Formula; Space group; System; Functional; Remark; Result
C6H4AgN5; P-1, No. 2; (0 2 1)-oriented surface, top layer 2 H (out of AgCNH2), then C2N (out of C3N2H), a half layer of N, a half layer of C, a half layer of N, CNH (out of C3N2H), AgCN (out of AgCNH2) and H; r2SCAN+rVV10; -; surface energy 0.21 J/m²
hexagonal La2O3; P-3m1; Si on La's site next to interstitial O; HSE; "the host may rearrange around Si_La–O_i(-3); shallow levels aren't counted"; lowest stable charge -3 e
SrAu2O4; I41/a; Sr vacancy; HSE; further charges may be stable; "transition level above valence band (-1/-2) 0.99 eV; transition level below conduction band (-1/-2) 2.26 eV"
calcium scandium oxide CaSc2O4; Fd-3m, No. 227; H interstitial; DD-RSH-CAM; -; "transition level above valence band (+1/-1) 5.23 eV; transition level below conduction band (+1/-1) 2.16 eV"
lanthanum yttrium sulfide LaYS3; P2_1/m, No. 11; (1 0 -1)-oriented surface, top layer S (out of LaS), then S, Y, La (out of LaS) and S, from the bulk band edges; HSE; -; electron affinity 4.96 eV
monoclinic ZrO2; -; Sr–Sr defect pair (Sr(Zr)–Sr(Zr)); HSE; "the host may rearrange around Sr_Zr–Sr_Zr(0); the host may rearrange around Sr_Zr(0)"; binding energy (positive if they attract) (Sr_Zr(0) + Sr_Zr(0) → Sr_Zr–Sr_Zr(0)) 1.41 eV
orthorhombic perovskite CaZrO3; -; (0 0 1)-oriented surface, top layer 2 O, then O, from the bulk band edges; r²SCAN; -; ionization energy 6.34 eV
Te2O3F2; P-1, No. 2; Te interstitial, growth conditions most conducive to defect formation; r2SCAN+rVV10 with HSE06 band edges; further charges may be stable; formation energy with Fermi level in mid gap 3.45 eV